DFT results

crystal	symmetry	case	functional	total spin magnetic moment of the cell [μ_B]	largest local magnetic moment (spin contribution) [μ_B]
SnZnO3	R32	substitutional Al impurity at the Sn site, 1 in 8	mBJ	1	0.155
NiNa2O2	Immm	neutral Na-on-Ni antisite, 35-atom cell	PBEsol+U	1	0.232